{"compound": "a free-standing (111) film of 8 cation layers cut from polar orthorhombic (Pca21) HfO2", "system": "polar axis c, bare", "method": "PBEsol on r2SCAN+rVV10 geometries", "remark": "not checked against measurements; includes the effect of the field from its faces' net charge", "surface excess energy per unit area relative to the parent crystal, averaged over both sides [J/m^2]": 1.532, "energy above the bulk monoclinic (P21/c) polymorph [meV per cation]": 328.4}